Relaxed structures from a DFT study of Fe on Al's site in Ga7AlAs8 (F-43m)

They can include metastable forms and reference structures, such as a clean host or a free molecule. Learned potentials proposed many of the starting structures, and made any amorphous part.

A periodic cell (Al7As64FeGa56, atomic moments summing to 4.3 μB), relaxed in r2SCAN:
128
Lattice="-11.3396 0 11.3396 0 11.3396 11.3396 -11.3396 11.3396 0" pbc="T T T"
Ga -2.834 2.833 -0.002
Ga -5.672 5.67 0.001
As -1.417 1.414 1.417
As -4.252 4.251 1.417
As -7.09 7.089 1.417
As -9.923 9.919 1.42
Ga -5.671 2.834 2.836
Ga 0.002 2.833 2.834
Ga -2.836 5.671 2.835
Ga -5.668 8.504 2.834
As -9.924 7.089 4.249
As -4.251 1.415 4.251
As -7.086 4.255 4.253
As -1.417 4.251 4.252
As -4.255 7.086 4.254
As -12.755 9.924 4.256
As -7.089 9.921 4.251
As -9.921 12.758 4.253
Ga -5.669 0.001 5.67
Ga -8.503 2.835 5.668
Ga -2.836 2.834 5.671
Ga -11.338 5.67 5.668
Al -5.67 5.669 5.669
Ga -0.001 5.669 5.672
Ga -8.505 8.503 5.67
Ga -2.834 8.504 5.668
Al -11.337 11.341 5.671
Ga -5.67 11.337 5.669
As -7.089 1.415 7.089
As -9.923 4.251 7.088
As -4.253 4.254 7.086
As -12.755 7.088 7.084
As -7.085 7.086 7.084
As -1.417 7.089 7.09
As -15.593 9.921 7.086
As -9.923 9.922 7.085
As -4.251 9.922 7.089
As -12.756 12.755 7.084
As -7.089 12.753 7.087
As -9.922 15.592 7.089
Ga -5.668 2.835 8.503
Ga -8.503 5.671 8.503
Ga -2.835 5.668 8.505
Ga -11.337 8.504 8.506
Ga -5.671 8.503 8.505
Ga -14.176 11.343 8.504
Ga -8.507 11.336 8.507
Ga -11.343 14.174 8.505
As -9.924 1.416 9.923
As -12.759 4.253 9.92
As -7.088 4.25 9.923
As -15.595 7.087 9.924
As -9.924 7.082 9.924
As -4.249 7.089 9.923
As -18.425 9.923 9.923
As -12.758 9.923 9.921
As -7.085 9.922 9.923
As -1.42 9.92 9.923
As -15.598 12.755 9.925
As -9.923 12.758 9.923
As -4.254 12.758 9.921
As -12.757 15.594 9.924
As -7.089 15.593 9.922
As -9.923 18.425 9.923
Al -11.34 5.668 11.34
Ga -5.667 5.67 11.337
Ga -14.174 8.505 11.341
Ga -8.505 8.504 11.337
Al -17.01 11.339 11.342
Ga -11.339 11.339 11.338
Al -5.672 11.341 11.337
Ga -19.845 14.173 11.342
Ga -14.175 14.173 11.336
Ga -8.505 14.174 11.342
Al -11.338 17.007 11.338
Ga -14.174 19.843 11.346
Ga -11.34 22.675 11.34
As -9.921 4.253 12.758
As -12.756 7.084 12.755
As -7.084 7.087 12.755
As -15.594 9.923 12.755
As -9.921 9.923 12.758
As -4.256 9.924 12.754
As -18.424 12.759 12.759
As -12.755 12.757 12.755
As -7.084 12.756 12.755
As -15.591 15.593 12.757
As -9.923 15.594 12.756
As -12.755 18.42 12.755
Ga -11.342 8.505 14.173
Ga -19.844 11.342 14.173
Ga -14.172 11.336 14.171
Ga -8.504 11.342 14.176
Ga -17.009 14.179 14.18
Ga -11.335 14.173 14.174
Ga -19.841 17.01 14.179
Ga -14.181 17.014 14.181
Ga -8.505 17.008 14.174
Ga -17.005 19.84 14.179
Ga -11.346 19.843 14.174
Ga -14.174 22.673 14.175
As -9.925 7.087 15.595
As -12.756 9.923 15.594
As -7.086 9.922 15.593
As -15.592 12.752 15.592
As -9.924 12.754 15.597
As -18.413 15.608 15.606
As -12.756 15.593 15.589
As -15.614 18.407 15.612
Al -11.342 11.339 17.01
Ga -19.84 14.179 17.008
Ga -14.18 14.18 17.009
Fe -17.011 17.004 17.01
Ga -19.84 19.839 17.014
Ga -14.18 19.838 17.003
As -9.923 9.923 18.424
As -12.76 12.759 18.423
As -15.607 15.608 18.413
As -18.407 18.408 18.407
Ga -14.173 11.342 19.844
Ga -17.009 14.178 19.84
Ga -11.343 14.173 19.844
Ga -19.839 17.015 19.839
Ga -14.179 17.01 19.84
Ga -22.676 19.845 19.845
Ga -17.014 19.839 19.839
Ga -19.846 22.675 19.845
Ga -19.845 19.845 22.676

A periodic cell (Al7As64FeGa56, charge -2, atomic moments summing to 2.7 μB), relaxed in r2SCAN:
128
Lattice="-11.3396 0 11.3396 0 11.3396 11.3396 -11.3396 11.3396 0" pbc="T T T"
Ga 0 0.001 -0.001
As -1.418 1.417 1.417
As -4.252 4.251 1.409
As -7.088 7.086 1.408
As -9.922 9.921 1.418
Ga -5.666 2.832 2.832
Ga -8.507 5.673 2.832
Ga -2.834 5.665 2.832
Ga -5.674 8.505 2.832
As -4.253 1.408 4.252
As -7.088 4.252 4.252
As -1.41 4.251 4.251
As -9.932 7.086 4.252
As -4.255 7.085 4.254
As -12.755 9.926 4.259
As -7.089 9.93 4.25
As -9.928 12.753 4.26
Ga -8.507 2.831 5.674
Ga -2.833 2.832 5.665
Al -5.67 5.667 5.67
Ga -8.506 8.505 5.665
Ga -2.833 8.505 5.673
Al -11.339 11.338 5.664
As -7.087 1.407 7.086
As -9.931 4.251 7.087
As -4.253 4.251 7.087
As -12.775 7.083 7.086
As -7.086 7.084 7.085
As -1.409 7.087 7.087
As -15.593 9.902 7.086
As -9.922 9.921 7.085
As -4.251 9.93 7.088
As -12.756 12.755 7.084
As -7.086 12.773 7.085
As -9.904 15.591 7.085
Ga -5.675 2.831 8.506
Ga -8.507 5.664 8.506
Ga -2.833 5.673 8.506
Ga -11.348 8.491 8.492
Ga -5.666 8.505 8.505
Ga -14.186 11.33 8.493
Ga -8.493 11.346 8.492
Ga -11.332 14.184 8.493
As -9.922 1.419 9.921
As -12.754 4.26 9.925
As -7.088 4.251 9.93
As -15.592 7.083 9.903
As -9.924 7.084 9.923
As -4.253 7.086 9.931
As -18.42 9.925 9.923
As -12.76 9.916 9.919
As -7.087 9.921 9.922
As -1.419 9.922 9.921
As -15.595 12.754 9.923
As -9.921 12.756 9.92
As -4.261 12.753 9.926
As -12.757 15.592 9.922
As -7.086 15.59 9.903
As -9.926 18.42 9.925
Al -11.34 5.662 11.339
Ga -14.187 8.49 11.331
Ga -8.493 8.491 11.347
Al -17.016 11.337 11.339
Ga -11.34 11.335 11.339
Al -5.665 11.338 11.338
Ga -14.185 14.183 11.347
Ga -8.494 14.184 11.331
Al -11.339 17.014 11.338
Ga -14.17 19.849 11.35
Ga -19.85 14.17 11.35
Ga -17.009 17.007 11.361
As -9.925 4.259 12.754
As -12.756 7.084 12.755
As -7.087 7.083 12.775
As -15.593 9.921 12.756
As -9.92 9.916 12.76
As -4.26 9.926 12.754
As -18.419 12.753 12.751
As -12.759 12.756 12.759
As -7.085 12.755 12.755
As -15.593 15.59 12.776
As -9.923 15.592 12.756
As -12.753 18.419 12.752
Ga -11.332 8.49 14.187
Ga -14.187 11.346 14.186
Ga -8.494 11.33 14.185
Ga -19.849 11.352 14.169
Ga -22.668 14.17 14.168
Ga -17.059 14.203 14.204
Ga -11.347 14.184 14.185
Ga -19.813 16.958 14.204
Ga -14.203 17.058 14.203
Ga -16.96 19.813 14.202
Ga -11.351 19.849 14.169
Ga -14.17 22.669 14.169
As -9.904 7.083 15.592
As -12.757 9.922 15.593
As -7.087 9.902 15.592
As -15.594 12.775 15.593
As -9.924 12.754 15.594
As -18.375 15.643 15.645
As -12.777 15.59 15.592
As -15.643 18.375 15.643
Al -11.34 11.337 17.015
Ga -17.009 11.359 17.008
Ga -19.814 14.202 16.959
Ga -22.659 17.007 17.009
Fe -17.011 17.013 17.009
Ga -11.361 17.007 17.008
Ga -14.203 19.813 16.959
Ga -17.009 22.656 17.008
Ga -14.205 14.203 17.058
Ga -19.816 19.813 17.057
As -9.924 9.924 18.42
As -12.752 12.753 18.418
As -15.646 15.643 18.373
As -18.377 18.375 18.376
Ga -14.17 11.352 19.848
Ga -16.96 14.202 19.813
Ga -11.351 14.169 19.849
Ga -14.205 16.958 19.812
Ga -19.816 17.057 19.815
Ga -22.669 19.85 19.848
Ga -17.058 19.813 19.815
Ga -19.85 22.669 19.849
Ga -14.169 14.169 22.667
Ga -17.01 17.007 22.657
Ga -19.849 19.85 22.668

A periodic cell (Al3As32FeGa28, charge +1, net moment 4 μB), relaxed in HSE06:
64
Lattice="0 11.3396 0 -11.3396 0 0 0 0 11.3396" pbc="T T T"
Al -0.003 5.676 0.006
Al -5.661 11.333 0.005
As -7.089 1.417 1.414
As -1.417 1.417 1.411
As -9.917 4.247 1.412
As -4.247 4.257 1.413
As -7.078 7.088 1.411
As -1.419 7.088 1.413
As -9.919 9.919 1.411
As -4.248 9.916 1.412
Ga -8.497 0.005 2.835
Ga -11.331 2.839 2.834
Ga -5.645 2.84 2.834
Ga -8.496 5.691 2.833
Ga -2.832 5.684 2.84
Ga -11.337 8.509 2.83
Ga -5.652 8.503 2.839
Ga -2.827 11.337 2.829
As -9.93 1.407 4.246
As -4.248 1.41 4.249
As -7.088 4.249 4.25
As -1.419 4.252 4.245
As -9.926 7.086 4.25
As -7.082 9.917 4.245
As -1.417 9.919 4.243
As -4.287 7.049 4.276
Ga -5.67 0.005 5.668
Ga -8.506 2.829 5.665
Ga -2.82 2.831 5.665
Ga -11.332 5.666 5.668
Fe -5.681 5.655 5.682
Ga -8.504 8.516 5.664
Ga -2.832 8.503 5.656
Al -0.002 11.332 5.664
As -7.085 1.421 7.084
As -1.409 1.41 7.086
As -4.258 4.245 7.07
As -9.915 4.251 7.083
As -7.092 7.078 7.069
As -1.418 7.085 7.074
As -9.925 9.925 7.088
As -4.25 9.918 7.073
Ga -8.496 0.005 8.501
Ga -2.83 0.006 8.503
Ga -11.331 2.839 8.5
Ga -5.655 2.831 8.508
Ga -8.505 5.681 8.506
Ga -2.828 5.683 8.498
Ga -11.33 8.506 8.504
Ga -5.653 8.508 8.496
As -9.92 1.417 9.917
As -4.254 1.405 9.928
As -1.416 4.248 9.913
As -7.085 4.251 9.907
As -9.931 7.081 9.927
As -4.256 7.08 9.915
As -7.088 9.918 9.913
As -1.417 9.92 9.915
Ga -11.331 0.005 11.338
Ga -8.492 2.842 11.333
Ga -2.83 2.839 11.334
Ga -5.669 5.666 11.335
Ga -8.498 8.505 11.334
Ga -2.828 8.507 11.336

A periodic cell (Al3As32FeGa28, net moment 5 μB), relaxed in HSE06:
64
Lattice="0 11.3396 0 -11.3396 0 0 0 0 11.3396" pbc="T T T"
Al -0.003 5.67 0.001
Al -5.666 11.332 0
As -7.085 1.415 1.41
As -1.414 1.42 1.415
As -9.92 4.25 1.408
As -4.245 4.256 1.417
As -7.08 7.09 1.417
As -1.414 7.088 1.412
As -9.917 9.922 1.415
As -4.249 9.922 1.412
Ga -8.501 0.002 2.834
Ga -11.333 2.836 2.834
Ga -5.664 2.835 2.828
Ga -8.501 5.671 2.828
Ga -2.837 5.684 2.836
Ga -11.337 8.505 2.83
Ga -5.652 8.498 2.836
Ga -2.831 11.338 2.83
As -4.25 1.417 4.248
As -7.082 4.254 4.249
As -1.418 4.256 4.245
As -9.918 7.086 4.249
As -7.079 9.918 4.245
As -1.413 9.922 4.247
As -9.929 1.407 4.253
As -4.276 7.06 4.276
Ga -5.668 -0.001 5.665
Ga -8.505 2.831 5.655
Ga -2.829 2.835 5.663
Ga -11.337 5.668 5.665
Fe -5.681 5.655 5.68
Ga -8.501 8.507 5.663
Ga -2.837 8.499 5.653
Al -0.003 11.332 5.667
As -7.081 1.423 7.08
As -1.411 1.415 7.086
As -9.913 4.255 7.08
As -4.249 4.254 7.082
As -7.082 7.088 7.081
As -1.416 7.088 7.078
As -9.919 9.925 7.087
As -4.247 9.92 7.078
Ga -8.498 0.006 8.497
Ga -2.834 0.001 8.5
Ga -11.331 2.838 8.496
Ga -5.657 2.831 8.504
Ga -8.504 5.68 8.503
Ga -2.829 5.673 8.5
Ga -11.334 8.501 8.5
Ga -5.663 8.507 8.5
As -9.919 1.417 9.919
As -4.253 1.408 9.927
As -1.411 4.249 9.918
As -7.081 4.255 9.912
As -9.928 7.082 9.927
As -4.251 7.085 9.92
As -7.087 9.924 9.918
As -1.413 9.922 9.916
Ga -11.337 0 11.337
Ga -8.497 2.838 11.33
Ga -2.834 2.834 11.333
Ga -5.668 5.668 11.338
Ga -8.502 8.502 11.333
Ga -2.831 8.505 11.336

A periodic cell (Al3As32FeGa28, charge -1, net moment 4 μB), relaxed in HSE06:
64
Lattice="0 11.3396 0 -11.3396 0 0 0 0 11.3396" pbc="T T T"
Al -0.006 5.669 0.001
Al -5.667 11.33 0.001
As -7.087 1.408 1.4
As -1.413 1.42 1.42
As -9.928 4.25 1.399
As -4.246 4.25 1.419
As -7.085 7.089 1.419
As -1.411 7.089 1.41
As -9.916 9.923 1.419
As -4.248 9.924 1.41
Ga -8.497 0.002 2.839
Ga -2.835 0 2.836
Ga -11.333 2.84 2.839
Ga -5.693 2.838 2.828
Ga -8.498 5.643 2.829
Ga -2.845 5.701 2.841
Ga -11.335 8.501 2.836
Ga -5.635 8.49 2.841
As -4.252 1.426 4.247
As -7.079 4.257 4.233
As -1.424 4.255 4.248
As -9.909 7.085 4.247
As -7.081 9.912 4.248
As -9.93 1.405 4.257
As -4.269 7.066 4.263
As -1.413 9.923 4.251
Ga -8.49 2.846 5.633
Ga -2.847 8.489 5.639
Ga -5.667 0 5.665
Ga -2.839 2.842 5.687
Ga -11.335 5.669 5.665
Fe -5.684 5.652 5.686
Ga -8.493 8.497 5.687
Al -0.003 11.333 5.669
As -7.077 1.431 7.078
As -1.407 1.413 7.084
As -9.905 4.259 7.079
As -4.244 4.254 7.09
As -7.082 7.091 7.089
As -1.422 7.083 7.081
As -9.923 9.929 7.084
As -4.251 9.914 7.082
Ga -8.494 0.009 8.49
Ga -2.837 0 8.495
Ga -11.326 2.841 8.491
Ga -5.631 2.839 8.498
Ga -2.834 5.645 8.499
Ga -8.496 5.705 8.497
Ga -11.335 8.497 8.495
Ga -5.692 8.502 8.498
As -9.918 1.417 9.916
As -4.253 1.402 9.932
As -1.402 4.247 9.923
As -7.079 4.257 9.906
As -9.934 7.082 9.933
As -4.251 7.086 9.913
As -7.089 9.934 9.924
As -1.414 9.921 9.912
Ga -11.337 -0.001 11.337
Ga -8.494 2.842 11.325
Ga -2.833 2.834 11.334
Ga -5.667 5.669 11.338
Ga -8.501 8.502 11.335
Ga -2.833 8.502 11.332

A periodic cell (Al3As32FeGa28, charge -2, net moment 3 μB), relaxed in HSE06:
64
Lattice="0 11.3396 0 -11.3396 0 0 0 0 11.3396" pbc="T T T"
Ga -5.667 5.669 0
Al -0.001 5.668 -0.001
Al -5.669 11.335 -0.001
As -7.083 1.412 1.403
As -1.419 1.418 1.419
As -4.249 4.249 1.427
As -9.923 4.253 1.402
As -7.086 7.086 1.427
As -1.41 7.082 1.41
As -9.918 9.917 1.418
As -4.255 9.925 1.408
Ga -8.496 0 2.837
Ga -11.335 2.84 2.837
Ga -11.336 8.496 2.839
Ga -2.841 11.338 2.839
Ga -5.715 2.854 2.853
Ga -8.482 5.621 2.853
Ga -2.857 5.713 2.856
Ga -5.622 8.479 2.856
As -1.427 4.249 4.248
As -7.086 9.909 4.248
As -9.932 1.403 4.253
As -4.252 1.428 4.25
As -7.048 4.288 4.282
As -4.287 7.048 4.288
As -9.907 7.084 4.251
As -1.41 9.926 4.254
Ga -8.48 2.857 5.611
Ga -2.857 8.479 5.623
Ga -2.854 2.854 5.713
Fe -5.672 5.663 5.671
Ga 0 5.669 5.664
Ga -8.482 8.482 5.713
Ga -5.667 11.336 5.665
Al -0.001 11.334 5.669
As -4.281 4.288 7.047
As -7.047 7.055 7.046
As -7.076 1.435 7.075
As -1.403 1.413 7.083
As -9.901 4.26 7.077
As -1.426 7.085 7.085
As -9.923 9.932 7.084
As -4.25 9.91 7.085
Ga -8.489 0.011 8.489
Ga -2.837 -0.001 8.495
Ga -11.324 2.846 8.489
Ga -5.612 2.857 8.478
Ga -2.854 5.622 8.481
Ga -8.479 5.724 8.478
Ga -11.337 8.498 8.495
Ga -5.714 8.482 8.48
As -9.916 1.418 9.917
As -4.253 1.404 9.931
As -7.077 4.259 9.9
As -1.403 4.252 9.921
As -9.932 7.082 9.931
As -4.253 7.084 9.908
As -7.084 9.932 9.922
As -1.418 9.918 9.918
Ga -11.337 -0.001 11.338
Ga -8.489 2.846 11.324
Ga -2.838 2.84 11.335
Ga -8.496 8.498 11.335
Ga -2.84 8.495 11.335

A periodic cell (Al3As32FeGa28, charge +1, net moment 2 μB), relaxed in HSE06 with forces of up to 0.13 eV/Å left:
64
Lattice="0 11.3396 0 -11.3396 0 0 0 0 11.3396" pbc="T T T"
Al -0.004 5.68 0.002
Al -5.655 11.332 0.001
As -7.091 1.413 1.409
As -1.414 1.42 1.413
As -9.923 4.242 1.408
As -4.244 4.259 1.418
As -7.078 7.088 1.419
As -1.41 7.095 1.409
As -9.915 9.923 1.413
As -4.243 9.927 1.411
Ga -8.497 0.003 2.832
Ga -2.824 0 2.824
Ga -11.331 2.835 2.832
Ga -5.653 2.841 2.826
Ga -8.498 5.677 2.826
Ga -2.834 5.702 2.832
Ga -11.335 8.513 2.823
Ga -5.638 8.5 2.831
As -4.252 1.413 4.249
As -1.418 4.26 4.241
As -9.924 7.083 4.248
As -7.073 9.915 4.244
As -1.415 9.921 4.243
As -9.926 1.407 4.252
As -7.083 4.254 4.264
As -4.284 7.05 4.272
Ga -2.832 2.846 5.648
Ga -8.492 8.502 5.649
Ga -2.839 8.494 5.636
Ga -5.671 0.001 5.67
Ga -8.504 2.834 5.66
Ga -11.335 5.665 5.67
Fe -5.682 5.661 5.685
Al -0.004 11.331 5.655
As -7.084 1.419 7.083
As -1.416 1.418 7.089
As -4.272 4.247 7.095
As -9.92 4.25 7.086
As -7.094 7.062 7.1
As -1.418 7.089 7.077
As -9.916 9.921 7.09
As -4.247 9.915 7.075
Ga -8.496 0.005 8.497
Ga -2.834 0.004 8.497
Ga -11.332 2.837 8.498
Ga -5.663 2.827 8.511
Ga -8.513 5.673 8.515
Ga -2.829 5.681 8.495
Ga -11.333 8.505 8.499
Ga -5.651 8.505 8.497
As -9.923 1.412 9.922
As -4.251 1.405 9.929
As -1.411 4.244 9.92
As -7.085 4.251 9.921
As -9.932 7.088 9.931
As -4.248 7.085 9.926
As -7.092 9.924 9.919
As -1.415 9.924 9.915
Ga -11.334 0.002 11.334
Ga -8.497 2.836 11.331
Ga -2.833 2.836 11.331
Ga -5.67 5.666 11.336
Ga -8.498 8.504 11.333
Ga -2.824 8.514 11.337

A periodic cell (Al3As32FeGa28, charge +1, net moment 4 μB), relaxed in DD-RSH-CAM:
64
Lattice="0 11.3396 0 -11.3396 0 0 0 0 11.3396" pbc="T T T"
Al -0.004 5.672 0.007
Al -5.664 11.332 0.007
As -7.087 1.411 1.406
As -1.417 1.417 1.41
As -9.923 4.249 1.405
As -4.248 4.254 1.411
As -7.081 7.087 1.409
As -1.414 7.09 1.407
As -9.92 9.92 1.41
As -4.247 9.921 1.406
Ga -8.498 0.006 2.834
Ga -2.827 0.001 2.829
Ga -11.33 2.839 2.832
Ga -5.651 2.832 2.826
Ga -8.503 5.686 2.825
Ga -2.824 5.68 2.831
Ga -11.334 8.509 2.83
Ga -5.656 8.511 2.83
As -9.938 1.399 4.247
As -4.25 1.41 4.248
As -7.101 4.235 4.233
As -1.417 4.25 4.245
As -9.925 7.085 4.248
As -7.085 9.918 4.244
As -1.412 9.924 4.242
As -4.263 7.072 4.253
Ga -5.669 0.006 5.669
Ga -8.512 2.824 5.662
Ga -2.816 2.826 5.667
Ga -11.331 5.667 5.669
Fe -5.68 5.656 5.682
Ga -8.51 8.52 5.666
Ga -2.824 8.511 5.659
Al -0.003 11.331 5.667
As -7.087 1.421 7.084
As -1.405 1.406 7.085
As -9.916 4.249 7.083
As -4.241 4.232 7.089
As -7.104 7.095 7.089
As -1.417 7.085 7.077
As -9.929 9.93 7.086
As -4.25 9.92 7.075
Ga -8.496 0.005 8.503
Ga -2.829 0.006 8.504
Ga -11.331 2.839 8.502
Ga -5.654 2.824 8.515
Ga -8.512 5.681 8.514
Ga -2.82 5.68 8.506
Ga -11.33 8.507 8.505
Ga -5.656 8.516 8.505
As -9.92 1.416 9.915
As -4.255 1.397 9.935
As -7.087 4.25 9.908
As -1.41 4.25 9.919
As -9.938 7.08 9.934
As -4.256 7.08 9.915
As -7.086 9.925 9.92
As -1.416 9.92 9.915
Ga -11.33 0.006 11.337
Ga -8.494 2.84 11.334
Ga -2.828 2.839 11.334
Ga -5.668 5.666 11.335
Ga -8.498 8.507 11.334
Ga -2.828 8.507 11.333

A periodic cell (Al3As32FeGa28, net moment 5 μB), relaxed in DD-RSH-CAM:
64
Lattice="0 11.3396 0 -11.3396 0 0 0 0 11.3396" pbc="T T T"
Al -0.005 5.667 0.003
Al -5.669 11.331 0.002
As -7.085 1.41 1.405
As -1.413 1.42 1.414
As -9.924 4.25 1.403
As -4.245 4.254 1.415
As -7.082 7.09 1.414
As -1.409 7.09 1.407
As -9.917 9.922 1.413
As -4.247 9.927 1.407
Ga -8.502 0.002 2.832
Ga -2.831 0.001 2.829
Ga -11.333 2.834 2.832
Ga -5.664 2.828 2.821
Ga -8.508 5.671 2.821
Ga -2.828 5.679 2.828
Ga -11.334 8.505 2.83
Ga -5.657 8.507 2.828
As -4.25 1.417 4.249
As -7.096 4.24 4.234
As -1.415 4.254 4.245
As -9.919 7.086 4.249
As -7.081 9.921 4.245
As -1.408 9.927 4.246
As -9.935 1.4 4.254
As -4.257 7.079 4.257
Ga -5.668 -0.001 5.666
Ga -8.513 2.824 5.657
Ga -2.822 2.828 5.663
Ga -11.336 5.668 5.665
Fe -5.681 5.655 5.68
Ga -8.508 8.514 5.663
Ga -2.828 8.507 5.657
Al -0.004 11.331 5.669
As -7.082 1.422 7.081
As -1.406 1.411 7.085
As -4.234 4.24 7.096
As -9.914 4.254 7.082
As -7.096 7.102 7.095
As -1.414 7.089 7.08
As -9.924 9.93 7.086
As -4.246 9.922 7.08
Ga -8.499 0.006 8.499
Ga -2.833 0.001 8.501
Ga -11.33 2.836 8.498
Ga -5.658 2.824 8.511
Ga -8.512 5.678 8.511
Ga -2.823 5.673 8.507
Ga -11.334 8.503 8.501
Ga -5.663 8.513 8.507
As -9.919 1.417 9.919
As -4.254 1.401 9.934
As -7.083 4.254 9.913
As -1.406 4.25 9.923
As -9.935 7.081 9.934
As -4.251 7.085 9.92
As -7.086 9.929 9.923
As -1.412 9.923 9.917
Ga -11.336 0 11.336
Ga -8.498 2.836 11.33
Ga -2.832 2.834 11.333
Ga -5.668 5.668 11.337
Ga -8.503 8.503 11.334
Ga -2.83 8.506 11.333

A periodic cell (Al3As32FeGa28, charge -1, net moment 4 μB), relaxed in DD-RSH-CAM:
64
Lattice="0 11.3396 0 -11.3396 0 0 0 0 11.3396" pbc="T T T"
Al -0.006 5.667 0.002
Al -5.669 11.329 0.003
As -7.088 1.402 1.393
As -1.412 1.42 1.418
As -4.247 4.249 1.42
As -9.929 4.25 1.397
As -7.085 7.09 1.419
As -1.408 7.089 1.407
As -9.917 9.923 1.416
As -4.245 9.931 1.403
Ga -8.499 0 2.837
Ga -2.833 0.003 2.834
Ga -11.334 2.839 2.838
Ga -5.693 2.827 2.822
Ga -8.502 5.646 2.827
Ga -2.84 5.697 2.838
Ga -11.333 8.502 2.835
Ga -5.636 8.502 2.834
As -4.25 1.424 4.247
As -7.103 4.225 4.22
As -1.423 4.252 4.25
As -9.91 7.086 4.248
As -7.083 9.915 4.248
As -1.403 9.932 4.246
As -9.942 1.393 4.254
As -4.248 7.097 4.25
Ga -8.505 2.829 5.631
Ga -2.833 8.503 5.638
Ga -5.667 0 5.665
Ga -2.826 2.827 5.689
Ga -11.335 5.668 5.665
Fe -5.685 5.651 5.686
Ga -8.508 8.514 5.688
Al -0.005 11.331 5.67
As -7.079 1.429 7.078
As -1.396 1.404 7.087
As -4.221 4.225 7.105
As -9.904 4.256 7.078
As -7.101 7.128 7.102
As -1.42 7.086 7.08
As -9.932 9.94 7.088
As -4.249 9.917 7.082
Ga -8.496 0.012 8.492
Ga -11.324 2.84 8.491
Ga -5.631 2.827 8.505
Ga -2.829 5.649 8.502
Ga -8.499 5.703 8.498
Ga -11.336 8.499 8.496
Ga -5.689 8.515 8.508
Ga -2.835 11.338 8.498
As -9.919 1.418 9.918
As -4.252 1.393 9.941
As -1.399 4.248 9.925
As -7.079 4.256 9.904
As -9.937 7.08 9.936
As -4.252 7.086 9.913
As -7.091 9.941 9.93
As -1.412 9.921 9.914
Ga -11.337 0 11.336
Ga -8.494 2.841 11.324
Ga -2.833 2.835 11.335
Ga -5.668 5.668 11.338
Ga -8.502 8.502 11.335
Ga -2.833 8.502 11.329

A periodic cell (Al3As32FeGa28, charge -2, net moment 3 μB), relaxed in DD-RSH-CAM with forces of up to 0.14 eV/Å left:
64
Lattice="0 11.3396 0 -11.3396 0 0 0 0 11.3396" pbc="T T T"
Ga -2.839 2.835 0
Al -0.003 5.667 0.003
Ga -8.5 8.497 -0.001
Al -5.668 11.332 0.003
As -7.082 1.401 1.395
As -1.413 1.42 1.414
As -9.935 4.254 1.395
As -4.247 4.255 1.42
As -7.082 7.088 1.42
As -1.401 7.086 1.4
As -9.916 9.922 1.414
As -4.249 9.935 1.401
Ga -2.838 0.004 2.839
Ga -5.7 2.833 2.829
Ga -0.001 2.836 2.839
Ga -8.503 5.636 2.829
Ga -2.836 5.701 2.834
Ga -11.332 8.497 2.839
Ga -5.635 8.5 2.834
Ga -8.499 11.335 2.839
As -7.105 4.231 4.215
As -1.422 4.256 4.248
As -4.231 7.106 4.224
As -7.08 9.914 4.248
As -9.938 1.397 4.256
As -4.251 1.43 4.25
As -9.906 7.085 4.25
As -1.403 9.933 4.25
Ga -8.498 2.837 5.629
Ga -2.839 8.497 5.635
Ga -2.835 2.837 5.699
Fe -5.672 5.664 5.671
Ga 0.001 5.667 5.669
Ga -8.499 8.501 5.699
Ga -5.669 11.337 5.668
Al -0.004 11.333 5.667
As -7.078 1.434 7.078
As -1.398 1.403 7.08
As -4.224 4.231 7.11
As -9.901 4.258 7.077
As -7.105 7.112 7.11
As -1.423 7.087 7.081
As -9.933 9.938 7.08
As -4.249 9.913 7.081
Ga -8.493 0.007 8.492
Ga -11.328 2.843 8.492
Ga -5.63 2.833 8.502
Ga -2.831 5.635 8.503
Ga -8.503 5.705 8.503
Ga -5.701 8.504 8.503
Ga 0 8.496 8.498
Ga -2.84 11.336 8.498
As -9.915 1.421 9.913
As -4.256 1.395 9.94
As -7.078 4.257 9.902
As -1.395 4.253 9.934
As -9.941 7.08 9.94
As -4.249 7.086 9.907
As -7.082 9.941 9.934
As -1.414 9.922 9.913
Ga -8.494 2.842 11.327
Ga -5.669 5.667 11.338
Ga -2.838 8.498 11.332
Ga -11.338 11.337 11.336

A periodic cell (Al3As32FeGa28, charge +1, net moment 2 μB), relaxed in DD-RSH-CAM:
64
Lattice="0 11.3396 0 -11.3396 0 0 0 0 11.3396" pbc="T T T"
Al -0.006 5.676 0.003
Ga -2.829 8.507 0.001
Al -5.659 11.333 0.003
As -7.082 1.412 1.408
As -1.419 1.415 1.415
As -9.927 4.251 1.404
As -4.244 4.261 1.419
As -7.076 7.091 1.42
As -1.405 7.083 1.405
As -9.916 9.919 1.416
As -4.255 9.927 1.407
Ga -8.495 0.005 2.834
Ga -11.331 2.837 2.831
Ga -5.655 2.843 2.829
Ga -8.5 5.676 2.824
Ga -2.831 5.704 2.834
Ga -5.632 8.497 2.839
Ga 0 8.508 2.827
Ga -2.831 11.334 2.829
As -7.129 4.214 4.231
As -1.416 4.258 4.242
As -7.077 9.915 4.244
As -9.94 1.395 4.255
As -4.251 1.413 4.252
As -9.925 7.085 4.25
As -4.248 7.075 4.257
As -1.406 9.93 4.251
Ga -2.832 8.502 5.63
Ga -5.67 0.001 5.668
Ga -8.515 2.822 5.654
Ga -2.823 2.84 5.657
Ga -11.335 5.667 5.669
Fe -5.69 5.656 5.676
Ga -8.499 8.51 5.659
Al -0.005 11.331 5.658
As -7.083 1.421 7.082
As -1.407 1.409 7.083
As -4.225 4.224 7.114
As -9.917 4.25 7.083
As -7.128 7.101 7.122
As -1.417 7.094 7.076
As -9.927 9.93 7.083
As -4.243 9.916 7.074
Ga -8.491 0.001 8.493
Ga -2.835 0.006 8.496
Ga -11.333 2.841 8.495
Ga -5.653 2.832 8.504
Ga -8.516 5.68 8.514
Ga -2.822 5.679 8.497
Ga -11.331 8.503 8.498
Ga -5.654 8.507 8.492
As -9.917 1.416 9.916
As -4.259 1.402 9.934
As -7.084 4.252 9.914
As -1.408 4.251 9.926
As -9.94 7.08 9.941
As -4.251 7.084 9.922
As -7.081 9.925 9.924
As -1.419 9.92 9.918
Ga -11.331 0.003 11.332
Ga -8.493 2.841 11.332
Ga -2.835 2.839 11.331
Ga -5.67 5.667 11.335
Ga -8.495 8.501 11.331
